Task: estimate the DFT (PBE) result for Ni2GaBi [Pmn2_1, #31].
Answer: longest distance from Bi to its first shell of neighbours 3.443 Å

Task: estimate the DFT (PBE) result for Pd2SbHg [Fm-3m, #225] (remark: doubtful).
Answer: mean Fermi velocity 7.768 10⁵ m/s

Task: estimate the PET-OMat-S (machine-learned potential) result for LaCrGe2 [Cmcm, #63].
Answer: volume 22 Å³ per atom

Task: estimate the DFT (PBEsol) result for Pb2Mg3S4Se [Imm2, #44].
Answer: density 4.196 g/cm³, mean distance to the nearest neighbour 2.577 Å, lattice constant a 4.175 Å, lattice constant b 4.242 Å, lattice constant c 31.04 Å and mean distance from the Mg site to its 4 nearest neighbours 2.485 Å